First-principles data

compound & system & method & remark & reaction Gibbs energy Δ$_r$G at 25 °C [kJ mol⁻¹] \\
\hline
H$_2$O$_2$ + Y(OH)$_2$(OSi(OH)$_3$)(H$_2$O) → Y(OH)$_2$(OOH)(H$_2$O) + Si(OH)$_4$ in aqueous solution & in pure water, 1 M undissociated molecules, continuum solvation only & DLPNO-CCSD(T)/CBS//B3LYP-D4 plus ωB97M-V/SMD solvation & checked against only a few measurements & 7.6 \\